We ran r2SCAN meta-GGA on BaInAl in Pnma, No. 62 and found that its interband ε_2 at 3 eV is 17 and its interband ε_2 at 5 eV is 3.7.

When Pt2PdIn in P4/mmm, No. 123 is calculated with r2SCAN meta-GGA, the interband ε_2 at 3 eV is 13 and the interband ε_2 at 5 eV is 7.1.

When Fe in R-3m is calculated with r2SCAN meta-GGA, the interband ε_2 at 0.5 eV is 50, the interband ε_2 at 0.75 eV is 33, the interband ε_2 at 1 eV is 19, the interband ε_2 at 1.25 eV is 15, the interband ε_2 at 1.5 eV is 17 and the interband ε_2 at 2 eV is 20.

We ran r2SCAN meta-GGA on Y2Ni2Ga in Immm and found that its interband ε_2 at 3 eV is 10 and its interband ε_2 at 5 eV is 6.8.

We ran r2SCAN meta-GGA on PuSe2 in P4/nmm and found that its interband ε_2 at 3 eV is 4.4 and its interband ε_2 at 5 eV is 7.8.

When HfZrPt in P4/mmm is calculated with r2SCAN meta-GGA, the interband ε_2 at 0.5 eV is 35, the interband ε_2 at 0.75 eV is 34, the interband ε_2 at 1 eV is 35, the interband ε_2 at 1.25 eV is 29, the interband ε_2 at 1.5 eV is 25 and the interband ε_2 at 2 eV is 31.

We ran r2SCAN meta-GGA on PdCu3Zn4 in P4/mmm, No. 123 and found that its interband ε_2 at 3 eV is 6.5 and its interband ε_2 at 5 eV is 5.7.

We ran r2SCAN meta-GGA on PrGa2Al2 in I4/mmm, No. 139 and found that its interband ε_2 at 3 eV is 18 and its interband ε_2 at 5 eV is 7.7.

When Ti2Rh5Ga in Pbam, No. 55 is calculated with r2SCAN meta-GGA, the interband ε_2 at 3 eV is 35 and the interband ε_2 at 5 eV is 8.7.

We ran r2SCAN meta-GGA on Mg6AgSn in P4/mmm, No. 123 and found that its interband ε_2 at 0.5 eV is 114, its interband ε_2 at 0.75 eV is 56, its interband ε_2 at 1 eV is 44, its interband ε_2 at 1.25 eV is 36, its interband ε_2 at 1.5 eV is 31 and its interband ε_2 at 2 eV is 18.

When Ca2Mg3Ag2 in C2/m, No. 12 is calculated with r2SCAN meta-GGA, the interband ε_2 at 0.5 eV is 100, the interband ε_2 at 0.75 eV is 63, the interband ε_2 at 1 eV is 32, the interband ε_2 at 1.25 eV is 18, the interband ε_2 at 1.5 eV is 13 and the interband ε_2 at 2 eV is 9.4.

When Ca3Cu3Ga8 in Immm, No. 71 is calculated with r2SCAN meta-GGA, the interband ε_2 at 3 eV is 17 and the interband ε_2 at 5 eV is 5.9.

When Ca3PtGa3Ge2 in P-62m, No. 189 is calculated with r2SCAN meta-GGA, the interband ε_2 at 3 eV is 12 and the interband ε_2 at 5 eV is 7.9.

We ran r2SCAN meta-GGA on SrRh2GeSi in P4/nmm and found that its interband ε_2 at 0.5 eV is 76, its interband ε_2 at 0.75 eV is 57, its interband ε_2 at 1 eV is 40, its interband ε_2 at 1.25 eV is 36, its interband ε_2 at 1.5 eV is 24 and its interband ε_2 at 2 eV is 9.7.

When Sr2PtZn in P21/m is calculated with r2SCAN meta-GGA, the interband ε_2 at 0.5 eV is 34, the interband ε_2 at 0.75 eV is 32, the interband ε_2 at 1 eV is 24, the interband ε_2 at 1.25 eV is 17, the interband ε_2 at 1.5 eV is 13 and the interband ε_2 at 2 eV is 12.

When Sr2CaPd7B2 in R-3m is calculated with r2SCAN meta-GGA, the interband ε_2 at 0.5 eV is 51, the interband ε_2 at 0.75 eV is 51, the interband ε_2 at 1 eV is 39, the interband ε_2 at 1.25 eV is 27, the interband ε_2 at 1.5 eV is 19 and the interband ε_2 at 2 eV is 16.